## Ca$_{5}$Ge$_{3}$H (I4/mcm)
r2SCAN results
magnetisation μ$_{0M}$: 0.050 T
spin polarisation P(E$_{F}$): -42 %